First-principles data

* titanium cobalt silicide (TiCoSi) (Pnma): PET-OMat-S (machine-learned potential) cell volume per atom 13 Å^3/atom